Calculated properties

amorphous InGaZnO4, O atom (bonded to 1 In, 1 Ga and 1 Zn; 3.26 Å from the defect) at an O vacancy (charge +2; the missing O was bonded to 1 In and 3 Zn; nearest metals Zn at 2.0 Å, In at 2.2 Å, Zn at 2.4 Å, Zn at 2.7 Å and Zn at 3.3 Å)
functional: r²SCAN
remark: not checked against measurements; a learned potential made the glass; includes a lasting rearrangement of the glass; without the cell's charged background, about 0.2 eV higher per unit of positive charge; with the core hole its sign may differ
initial-state contribution to the O 1s binding energy shift from the average over O atoms in the defect-free film: -0.20 eV
O 1s BE shift (initial state only, same atom, defective minus pristine): -0.21 eV